Computed values

PBEsol on HSE06 geometries gives an Al vacancy defect adjacent to an interstitial H atom (Vac_{Al}–H_{i}) in alpha-Al2O3 (charge 0, spin 1, about C1 symmetry, nucleus: Al with 6 O at 1.82 to 1.99 Å, 4.91 Å from the atom with the most spin) (remark: the ground state is unsure; the isotropic part lacks core polarization) an isotropic hyperfine parameter a for ²⁷Al of -8.38 MHz and a ²⁷Al anisotropic hyperfine constant b (A∥ = a + 2b) of 0.44 MHz.
PBEsol on HSE06 geometries gives interstitial N (N_{i}) in 2H-AlN (charge 0, spin 1/2, about Cs symmetry, nucleus: Al with 4 N at 1.83 to 1.88 Å, 1.83 Å from the atom with the most spin) (remark: the isotropic part lacks core polarization) an isotropic hyperfine parameter a for ²⁷Al of -20.2 MHz and a ²⁷Al anisotropic hyperfine constant b (A∥ = a + 2b) of 0.61 MHz.